Simulation summary

Task: estimate the r2SCAN molecular dynamics result for the Sb recoil in cubic gallium antimonide GaSb (F-43m, No. 216) (bonded to 4 Ga, 144-atom cell at 0 K, kicked about 3° off [111], 68° from pointing at a bonded neighbour, on a line that passes 2.3 Å from the Ga atom 4.5 Å ahead).
Answer: max. KE of any other atom (E_PKA = 6.91 eV) 0.7 eV, max. KE of any other atom (E_PKA = 8.29 eV) 1.4 eV, max. KE of any other atom (E_PKA = 9.95 eV) 2.3 eV, max. KE of any other atom (E_PKA = 10.9 eV) 2.3 eV, max. KE of any other atom (E_PKA = 11.9 eV) 0.8 eV and max. KE of any other atom (E_PKA = 13.1 eV) 0.7 eV

Task: estimate the r2SCAN molecular dynamics result for the Al recoil in cubic aluminum arsenide AlAs (F-43m, No. 216) (bonded to 4 As, 144-atom cell at 0 K, kicked along [-1 0.15 0.55], 46° from pointing at a bonded neighbour, on a line that passes 1.1 Å from the As atom 4.6 Å ahead).
Answer: max. KE of any other atom (E_PKA = 6.91 eV) 1.5 eV, max. KE of any other atom (E_PKA = 8.29 eV) 1.3 eV, max. KE of any other atom (E_PKA = 9.95 eV) 1.1 eV, max. KE of any other atom (E_PKA = 11.9 eV) 1.0 eV, max. KE of any other atom (E_PKA = 14.3 eV) 1.5 eV and max. KE of any other atom (E_PKA = 17.2 eV) 2.8 eV

Task: estimate the r2SCAN molecular dynamics result for the B recoil in cubic BN (F-43m, No. 216) (bonded to 4 N, 184-atom cell at 0 K, kicked about 3° off [111], 3° from pointing at a bonded neighbour, on a line that passes 0.1 Å from the N atom 1.6 Å ahead).
Answer: max. KE of any other atom (E_PKA = 42.8 eV) 30.3 eV

Q: What does r2SCAN molecular dynamics give for the O recoil in hafnium oxide HfO2 (monoclinic baddeleyite structure, axes a < b < c, β = 99°, bonded to 4 Hf, 192-atom cell at 0 K, kicked along [-0.2 -0.29 -1], 33° from pointing at a bonded neighbour, on a line that passes 0.9 Å from the O atom 2.5 Å ahead)?
A: The max. KE of any other atom (E_PKA = 39.1 eV) is 9.8 eV and the max. KE of any other atom (E_PKA = 42.8 eV) is 12.3 eV.

Task: estimate the r2SCAN molecular dynamics result for the Sb recoil in Sb2Te3 (tetradymite structure, bonded to 6 Te, 140-atom cell at 0 K, at r2SCAN+rVV10's lattice, kicked along [-1 0.13 0.87 0.07], 18° from pointing at a bonded neighbour, on a line that passes 0.9 Å from the Te atom 2.8 Å ahead).
Answer: max. KE of any other atom (E_PKA = 24.8 eV) 15.8 eV, max. KE of any other atom (E_PKA = 29.7 eV) 18.8 eV, max. KE of any other atom (E_PKA = 32.6 eV) 20.4 eV and max. KE of any other atom (E_PKA = 35.7 eV) 22.2 eV

Task: estimate the r2SCAN molecular dynamics result for a recoiling Ga atom in InGaAs2 (CuAu-ordered zinc blende structure, bonded to 4 As, 144-atom cell at 0 K, kicked along [-0.75 1 0.93], 65° from pointing at a bonded neighbour, on a line that passes 2.0 Å from the In atom 3.6 Å ahead).
Answer: max. KE of any other atom (E_PKA = 6.91 eV) 1.9 eV, max. KE of any other atom (E_PKA = 7.57 eV) 0.2 eV and max. KE of any other atom (E_PKA = 8.29 eV) 0.4 eV